First-principles data

When ScPdPtGa intermetallic (F-43m) is calculated with PBE, the bulk elastic modulus is 139 GPa.
When U3ZrSb5 (uranium zirconium antimonide) (P63/mcm) is calculated with r2SCAN+rVV10, the magnetization M is 0.89 μB per atom.
We ran HSE06 on NiAlO2 (P63/mmc) and found that its calculated electronic band gap is 0.00 eV.
We ran r²SCAN on MnBe (Pm-3m) and found that its largest local moment is 2.79 Bohr magnetons, its saturation magnetization is 1.59 T, its spin polarization ratio at the Fermi energy (absolute value) is 53 % and its energy of the lowest non-ferromagnetic order relative to the ferromagnetic state is 53 meV per magnetic atom.